{"formula": "amorphous SiO2 with 4.1 OH per nm²", "case": "pentanenitrile adsorbed, 1.45 nm² cell", "xc": "transition-state theory on r2SCAN+rVV10", "remark": "not checked against measurements; one patch of a glass that a learned potential made; the slab has a lower form", "Arrhenius desorption activation energy of the intact molecule at 250 °C [eV]": 1.14, "log10 of the pre-exponential factor for molecular desorption in s⁻¹ at 250 °C": 18.2, "log10 of the rate constant for non-dissociative desorption in s⁻¹ at 150 °C": 4.6, "log10 of the rate constant for non-dissociative desorption in s⁻¹ at 250 °C": 7.2, "log10 of the rate constant for non-dissociative desorption in s⁻¹ at 350 °C": 9.0, "log10 of the rate constant for non-dissociative desorption in s⁻¹ at 450 °C": 10.2}